{"compound": "amorphous indium-gallium oxide (1:1 In:Ga)", "system": "In atom (with a share of the trapped electrons; neighbours O at 2.13, 2.14, 2.24 and 2.35 Å; nearest metal In at 2.79 Å; 2.84 Å from the defect) at interstitial H (charge -1; as a hydroxyl; nearest metals Ga at 2.6 Å, In at 2.7 Å, In at 2.9 Å, In at 2.9 Å and Ga at 2.9 Å)", "method": "DFT (r2SCAN)", "remark": "a learned potential made the glass; metals trap two of the electrons, and in HSE06 such forms are almost never as stable as charge +1", "gain of s electrons in the atom's sphere (relative to the same atom without the defect)": 0.14}
{"compound": "homogeneous gas reaction in which MoCl4 oxidatively adds GeH4 to afford MoH(GeH3)Cl4", "method": "PW6B95-D3(BJ)//ωB97X-D3(BJ)", "remark": "the same calculation in ωB97M-V missed its lab check on activation energies; part of the path wasn't followed, so the barrier may be higher", "transition-state enthalpy at 298 K (relative to the separated reactants, singlet path) [kJ/mol]": 120.1}